{"formula": "clean w-ZnO(101̄0)", "case": "reaction Zn* + 2 Hacac(g) → Zn vacancy holding 2 H + Zn(acac)2(g) at a top Zn atom (originally bonded to 3 O), simulation cell with a 1.34 nm² cross-section parallel to the surface", "xc": "ωB97M-V//r2SCAN+rVV10", "remark": "r2SCAN+rVV10 missed its lab check on which materials etch", "overall reaction energy, normalised to the number of atoms removed [eV]": -1.04}
{"formula": "tetragonal SnO₂ (P42/mnm) with 4.17% of the Sn atoms replaced by P (1.1×10²¹ cm⁻³)", "case": "neutral dopants in a periodic supercell, undoped r2SCAN lattice parameters, without SOC", "xc": "TASK on r2SCAN geometries", "remark": "not checked against measurements", "Fermi level position with respect to the conduction band edge (E_F − E_c) [eV]": 1.234}
{"formula": "the reaction cyclo[C(C(C)(CH3))CHCC(C)CHCH]* → cyclo[C(C(C)(CH2))CHCC(C)CHCH]* + H* on Ru(10-11)", "xc": "RPBE//rev-vdW-DF2", "E_a from the adsorbed reactant [eV]": 1.01}
{"formula": "low-density a-InGaZnO₄ (ρ = 5.53 g/cm³)", "case": "O atom (bonded to 1 In and 2 Ga; 2.75 Å from the defect) at interstitial H (charge -1; as H on metal; nearest metals Ga at 1.5 Å, Ga at 2.5 Å, Zn at 2.8 Å, Ga at 3.3 Å and Ga at 3.4 Å)", "xc": "r2SCAN", "remark": "not checked against measurements; a learned potential made the glass; usually not the lowest form at this charge; includes a lasting rearrangement of the glass; without the cell's charged background, about 0.2 eV higher per unit of positive charge; with the core hole its sign may differ", "initial-state chemical shift of the O 1s binding energy from its mean in the defect-free film [eV]": 0.12, "initial-state oxygen 1s core-electron binding energy minus that of the same atom without the defect [eV]": 0.04}